Simulation summary

Compound	Space group	Case	Theory	Remark	Result
gaseous Ni(C2Me2)(CO)3	-	name: (2-butyne)tricarbonylnickel	binary-encounter-Bethe (BEB) theory on Hartree-Fock orbitals with an ωB97M-V threshold	not checked against measurements; its ionization threshold is unsure	total electron ionization cross section at 10 eV 0.326 Å²
hafnium	P6_3/mmc, no. 194	F–vacancy complex, F next to 3 Hf	RPBE on rescaled r2SCAN geometries	not checked against measurements	binding energy E_b between the vacancy and the F interstitial (zero-point vibrations omitted, positive if binding is favourable) 0.86 eV; F–vacancy binding energy (relative to interstitial F, positive for attraction, with r2SCAN ZPE correction) 0.86 eV